Computed values

Y₂AlSn₂ (Immm, no. 71) | r²SCAN+D3(BJ) | density of electronic states g(E) within roughly 0.4 eV on either side of the Fermi level: 0.488 states/eV per atom
Cr₂CN (P6̄m2, no. 187), superlattice period 1 + 1 | DFT (r2SCAN) | density of electronic states g(E) within roughly 0.4 eV on either side of the Fermi level: 0.509 states/eV per atom
TaNbFe4Pt2 (P4/mmm), 1 + 1 superlattice | DFT-LDA | density of electronic states g(E) within roughly 0.4 eV on either side of the Fermi level: 0.966 states/eV per atom | spin polarization around the Fermi energy: -45.75 % | highest spin magnetic moment among all atomic sites: 1.506 Bohr magnetons
HfZrNb₄N₂ (P2₁/m, no. 11), superlattice period 2 + 2 | MS-PBEl | density of electronic states g(E) within roughly 0.4 eV on either side of the Fermi level: 0.776 states/eV per atom
HfSnPb (Amm2, no. 38), superlattice period 1 + 1 | rMS-RPBEl | density of electronic states g(E) within roughly 0.4 eV on either side of the Fermi level: 0.414 states/eV per atom
BaAg2Pd (Cmcm) | vdW-DF2 | density of electronic states g(E) within roughly 0.4 eV on either side of the Fermi level: 0.386 states/eV per atom
In₂Se (R3̄m, no. 166) | optB86b-vdW | density of electronic states g(E) within roughly 0.4 eV on either side of the Fermi level: 0.332 states/eV per atom
Co₂TiSi₂ (I4/mmm, no. 139) | DFT (PBEsol) | density of electronic states g(E) within roughly 0.4 eV on either side of the Fermi level: 0.638 states/eV per atom
Sc4ZrTiO2 (P-3m1), 2 + 2 superlattice | DFT-LDA | density of electronic states g(E) within roughly 0.4 eV on either side of the Fermi level: 0.961 states/eV per atom
Ca4Zn2Al (R-3m) | TM | density of electronic states g(E) within roughly 0.4 eV on either side of the Fermi level: 0.671 states/eV per atom
TaPtSe3Te (P3m1) | M11-L | density of electronic states g(E) within roughly 0.4 eV on either side of the Fermi level: 0.368 states/eV per atom
PdPtSi (P4/nmm, no. 129) | MN12-SX | density of electronic states g(E) within roughly 0.4 eV on either side of the Fermi level: 0.168 states/eV per atom